Simulation summary

Formula	Symmetry	Theory	Crystallographic density Dx [g/cm^3]	Formation energy with respect to competing phases [meV/atom]	Cohesive energy per atom [eV/atom]	lab value
AlN	F-43m	r2SCAN meta-GGA	3.26	24	5.80	AlN (P63mc): cohesive energy 5.76 eV per atom (heats of formation); AlN (hexagonal, P63mc): density 3.26 g/cm³ (theoretical)